Computed values

Crystal, Symmetry, Functional, Result
Eu2NbMoN4, P2/m, GGA-PBE, formation energy per atom -0.9 eV/atom
Tl2CdSnTe4, I-42m, r²SCAN, ρ_calc 7.02 g/cm3; signed distance to the hull of all other phases (positive above) -8 meV atom⁻¹; cohesive energy of the solid 2.59 eV/atom